Simulation summary

| Crystal | Case | Functional | Remark | Vacuum level offset ΔE_vac (positive polar face minus negative polar face) [eV] |
|---|---|---|---|---|
| polar o-phase (Pca21) ZrO2 (001) film with 6 layers of metal ions and vacuum on both sides | polar axis c, with 2 H2O taken up on each face per 27 Å² cell, faces named by its polarization as cut | r2SCAN on r2SCAN+rVV10 geometries | not checked against measurements; the film left that phase as it relaxed, and what it became depends on the search; sensitive to the arrangement of H | -0.34 |
| polar o-phase (Pca21) Hf0.5Zr0.5O2 (111) film with 5 layers of metal ions and vacuum on both sides | polar axis c, Hf and Zr in alternate planes, with 1 × (Cl⁻ added on the positive face and H⁺ added on the negative face) per 45 Å² cell | LDA on r2SCAN+rVV10 geometries | not checked against measurements; sensitive to the arrangement of H | 1.34 |
| polar o-phase (Pca21) HfO2 (001) film with 2 layers of metal ions and vacuum on both sides | polar axis c, with 2 H2O taken up on each face per 26 Å² cell, faces named by its polarization as cut | PBEsol on r2SCAN+rVV10 geometries | not checked against measurements; the film left that phase as it relaxed, and what it became depends on the search; sensitive to the arrangement of H | 0.00 |